Computed values

## UKO2S in P4mm, tetragonal
r2SCAN meta-GGA results
formation energy per atom: -2.69 eV atom⁻¹

## YTiSb in I4/mmm
r2SCAN meta-GGA results
formation energy per atom: -0.88 eV atom⁻¹

## OsRb5O6 in C2/m, monoclinic
r2SCAN meta-GGA results
formation energy per atom: -1.48 eV atom⁻¹

## Ce2LiO2S2 in C2/m, monoclinic
r2SCAN meta-GGA results
formation energy per atom: -2.80 eV atom⁻¹

## CaLa2Pt4Ga3 in P-4m2
r2SCAN meta-GGA results
formation energy per atom: -1.01 eV atom⁻¹

## BaP5 in P21/m, monoclinic
r2SCAN+rVV10 results
formation energy per atom: -0.51 eV atom⁻¹

## TlZr3S in Cmcm, orthorhombic
r2SCAN meta-GGA results
formation energy per atom: -0.86 eV atom⁻¹

## SnZrIr2 in P63/mmc, hexagonal
r2SCAN meta-GGA results
formation energy per atom: -0.67 eV atom⁻¹